formula & space group & method & remark & harmonic mean of the directional hole effective masses [m_0] \\
\hline
Rb2SeI6 & Fm-3m & DFT (LDA) & doubtful & 0.809 \\